{"formula": "Rh2ZnGa", "sg": "P4/mmm", "xc": "HSE12s", "computed bandgap [eV]": 0.00}
{"formula": "VAg", "sg": "P4/nmm", "case": "at 16 GPa", "xc": "HSE12s", "computed bandgap [eV]": 0.00}